DFT results

| formula | symmetry | case | theory | remark | result |
|---|---|---|---|---|---|
| reaction SiC* → C* + Si* on Si-terminated tetragonal MoSi2(112) | - | - | rev-vdW-DF2 | not checked against measurements; the surface itself rearranges | reaction energy with each species adsorbed separately 0.76 eV |
| (Zn, Hf)-codoped w-AlN with Zn on 16.7% and Hf on 16.7% of cation sites | - | (0001) film, -3% epitaxial strain, one Al32Zn8Hf8N48 SQS supercell | r2SCAN+rVV10 | - | Bader charge of Al (average) 2.50 e; Bader charge of Zn (average) 1.09 e; Bader charge of Hf (average) 2.30 e; Bader charge of N (average) -2.23 e |
| monoclinic HfO2 | - | tin replacing hafnium, uncharged defects at 1E20/cm3, mean over crystal directions | HSE06 (partly with r2SCAN force constants) + T-matrix and Boltzmann transport | the same calculation in r2SCAN missed its lab check; the host's anharmonic force constants fit less well than usual | lattice thermal conductivity at 300 K with defect scattering from the mass difference only 12.8 W/(m·K); phonon thermal conductivity at 300 K with defect-induced force-constant changes but no mass difference 12.2 W/(m·K) |
| wurtzite GaN | P63mc | Co on Ga's site, charge 0, spin 2, about Cs symmetry, nucleus: Ga with 4 N at 1.94 to 1.96 Å, 3.16 Å from the atom with the most spin | HSE06 | - | ⁶⁹Ga quadrupolar coupling constant CQ 5.66 MHz; asymmetry of the EFG tensor 0.17; ∫(ρ↑ − ρ↓) dV over the atom's Voronoi cell 0.009 electrons; s contribution to the site's PAW-sphere spin magnetisation 0.001 electrons; net p-electron spin within the atom's projector augmented-wave sphere 0.005 electrons; d contribution to the site's PAW-sphere spin magnetisation 0.004 electrons |
| adsorbed-state dissociation Hf(HN(CH3)2)(NH2)* → Hf(NH2)* + HN(CH3)2* on HfN(100) terminated by both Hf and N | - | - | harmonic transition-state theory on RPBE//rev-vdW-DF2 | the program warned about an electronic state; no saddle, as the path falls straight to the products | log10(k1/s⁻¹), forward step, T = 200 °C -0.4; log10(k1/s⁻¹), forward step, T = 300 °C 1.7; log10(k1/s⁻¹), forward step, T = 400 °C 3.1; base-10 logarithm of the per-site reverse rate constant in s⁻¹ at 300 °C and unit coverages 6.1 |
| Al(Me-amd)(CH3)2 adsorbed on Ni(111) | - | Me-amd: N,N'-dimethylacetamidinate | rev-vdW-DF2 | - | change in zero-point energy upon adsorption 0.04 eV; net Bader charge of the adsorbate 0.17 e; change in work function due to adsorption of one adsorbate per 0.85 nm² -1.35 eV; harmonic ν_max of the adsorbate 3082 cm-1 |
| aluminum (111) surface, bare before adsorption, with 3.6 × 10¹⁴ N atoms/cm² adsorbed | - | reaction NH3(g) → N(surface) + 3/2 H2(g), A = 0.83 nm² per surface cell | r2SCAN+rVV10 | this method missed its lab check; a rebuilt layer, which a real surface needn't reach | mean reaction energy between zero coverage and this coverage -0.71 eV |
| B4C | Cm | tungsten interstitial | r2SCAN with HSE06 band edges | a lower state may be missing; a charge may not be stable | no-phonon line energy for electron trapping by the defect in charge state +1 2.12 eV; Franck–Condon shift for electron capture at charge +1 0.12 eV; avg. phonon energy (e⁻ capture at q = +1) 92 meV; lower bound on the Huang–Rhys factor S for electron capture in charge state +1 1.3; classical barrier height Eb for radiationless electron capture at defect charge +1 8.21 eV; PL band width W(300 K) for electron capture by the +1 state 0.26 eV |